crystal & symmetry & method & magnetic anisotropy field calculated with the r2SCAN functional [T] & hardness parameter κ calculated with r2SCAN & r2SCAN upper bound on the energy product [kJ/m³] & magnetic polarization (J = μ_0M) from r2SCAN [T] \\
\hline
B$_{2}$Mn$_{2}$W & P4$_{2}$/mnm, tetragonal & r²SCAN & -10.0 & 0.00 & 0 & 1.00 \\